Calculated properties

The (101) surface of BaSr2Fe2O6 [I4/mmm] (11.3 Å film) was studied in LDA (remark: not the ground state), where its density of states within about 0.2 eV of the Fermi level equals 0.442 states/eV per atom, its spin polarisation near the Fermi level equals -54.26 % and its largest spin moment on one atom equals 3.698 μB.

The (001) surface of GaVO4 [C2/m] (18.6 Å film) was studied in r²SCAN, where its surface energy equals 0.44 J/m².

rhombohedral CoO₈Cl₂ [R3̄, #148] was studied in r2SCAN+rVV10, where its lattice constant a equals 4.782 Å, its lattice constant c equals 20.87 Å, its density equals 3.107 g/cm³, its mean distance to the nearest neighbour equals 1.499 Å and its mean spacing of the layers equals 6.957 Å. As measured, CoO8Cl2 (R-3m) has a density of 2.95 g/cm³.

A sheet of CaS2O6 [R3] (1 layer) was studied in r2SCAN+D3(BJ), where its electron affinity equals 1.98 eV.

A Fe_V center in orthorhombic Ti₅VN₃ [Cmmm, #65] (1 in 4) was studied in r²SCAN (remark: doubtful: the cells may be in different spin or electronic states, so their differences needn't come from the stated change), where its density of states within about 0.4 eV of the Fermi level equals 0.485 states/eV per atom and its net spin moment of the cell equals 4.852 μB.

Within GGA-PBEsol, the cubic MgFeIr₂ (110) surface [Fm3̄m, #225] (8.5 Å film) is found to have a density of states within about 0.2 eV of the Fermi level of 0.956 states/eV per atom, a spin polarisation near the Fermi level of 14.67 %, a largest spin moment on one atom of 2.821 μB, a magnetocrystalline anisotropy (positive for an easy axis) of 1.238 meV/atom, a magnetocrystalline anisotropy per area of the film (positive for an easy axis) of 12.34 mJ/m² and an orbital moment of the most magnetic element of 0.134 μB.

tetragonal TlGa₃S₄ [I422, #97] was studied in MACE-MPA-0 (machine-learned potential), where its formation energy equals -0.53 eV per atom.

Within PET-OMAD-S (machine-learned potential), an I_Te center (site 2 of 3) in monoclinic HfZrSeTe₃ [Cm, #8] (1 in 18) (remark: doubtful: it includes the strain energy of another functional's geometry) is found to have a substitution energy of -0.39 eV.